Compound, Space group, Functional, Remark, Result
ErTmAg2S4 (erbium thulium silver sulfide), "P2/m, no. 10", r2SCAN+rVV10 shifted to the HSE06 gap, -, refractive index at long wavelengths 2.56; electronic permittivity 6.56; refractive index at 589 nm 2.71; birefringence at long wavelengths 0.093; birefringence at 589 nm 0.127; Abbe number 14
La2PtAu3Zn4 intermetallic, "P-4m2, no. 115", DFT (r2SCAN), -, "electrons per atom (filled shells, Au 5d) 9.7; band centre from the Fermi level (filled shells, Au 5d) -5.01 eV; electrons per atom (filled shells, Zn 3d) 10; band centre from the Fermi level (filled shells, Zn 3d) -7.46 eV"
CsFSe2Zr, "P2_1/m, no. 11", r2SCAN+rVV10 shifted to the HSE06 gap, -, refractive index at 589 nm (perpendicular to the bc plane) 2.17; refractive index at 589 nm (along c) 2.60; refractive index at 589 nm (along b) 3.33
Er(SeO3)F, P21/c, DFT (r2SCAN), -, mean Bader charge (Er) 2.32 e; mean Bader charge (Se) 2.12 e; mean Bader charge (O) -1.21 e; mean Bader charge (F) -0.80 e
Sc4TiTa3N8 (scandium titanium tantalum nitride), "R-3m, no. 166", DFT (r2SCAN), -, "electrons per atom (filled shells, N 2p) 4.2; band centre from the Fermi level (filled shells, N 2p) -5.47 eV"
La4Al3Sn intermetallic, "Pmm2, no. 25", DFT (r2SCAN), -, mean Bader basin volume (La) 28.0 Å³; mean Bader basin volume (Al) 31.0 Å³; mean Bader basin volume (Sn) 39.9 Å³
Sr2Ag3 intermetallic, "Cmcm, no. 63", DFT (r2SCAN), -, elastic constant (C11) 40.6 GPa; elastic constant (C12) 24.5 GPa; elastic constant (C13) 26.7 GPa; elastic constant (C22) 54.3 GPa; elastic constant (C23) 34.1 GPa; elastic constant (C33) 60.8 GPa
Cu2MnGe, P4/mmm, DFT (r2SCAN), -, plasma frequency 4.75 eV; rms Fermi velocity 6.34 ×10⁵ m/s; resistivity times mean free path 14.7 ×10⁻¹⁶ Ω m²; lowest plasma frequency 4.26 eV; highest plasma frequency 5.62 eV; resistivity times mean free path along best axis 10.8 ×10⁻¹⁶ Ω m²
Cs2Po4Pt3, "Fmmm, no. 69", r2SCAN+rVV10, -, theoretical band gap 0.67 eV
CsCl-type CdHo, -, DFT (r2SCAN), -, bulk modulus 64 GPa
YCoSi, P4/nmm, DFT (r2SCAN), "metallic, and in good metals electrons carry most of the heat", bulk over shear modulus 1.57; longitudinal sound speed 5.66 km/s; transverse sound speed 3.32 km/s; mean sound speed 3.68 km/s; Debye temperature 422 K; minimum lattice thermal conductivity 1.0 W/(m K)
K2EuGeSe5, P21/c, r2SCAN+rVV10, -, other spins edge below the valence band top 1.89 eV; other spins edge above the conduction band bottom 0.02 eV
BaY2MgO5 (barium yttrium magnesium oxide), "Immm, no. 71", r2SCAN+SOC, -, valence spin splitting 0.00 meV; valence spin splitting coefficient α 0.00 eV Å; conduction spin splitting 0.00 meV; conduction spin splitting coefficient α 0.00 eV Å
Ca3Mo2O7 (calcium molybdenum oxide), "Cc, no. 9", r2SCAN+U shifted to the HSE06 gap, -, refractive index at long wavelengths 2.28; electronic permittivity 5.21; refractive index at 589 nm 2.62; birefringence at long wavelengths 0.221; birefringence at 589 nm 0.913; onset of direct absorption at 1 per μm 1.84 eV
Zn2Cr3O8 (zinc chromium oxide), "P-1, no. 2", r2SCAN+U, -, Curie temperature 167 K; mean field temperature 280 K; Curie Weiss temperature 280 K; magnon bandwidth 116 meV; spin wave stiffness 91 meV Å²; exchange stiffness 1.6 pJ/m
TlUO2(HSeO3)(SeO3), P21/c, DFT (r2SCAN), -, quadrupole coupling size (H) 0.204 MHz; highest NQR line (H) 0.161 MHz